Computed values

| compound | space group | case | theory | result |
|---|---|---|---|---|
| boron nitride (BN) | - | 2D sheet | HSE | valence band maximum below the vacuum level 6.58 eV |
| monoclinic YLuTaNbO<sub>8</sub> | P2 | - | LAK | m<sub>h</sub>* (harmonic average over directions) 1.826 m0 |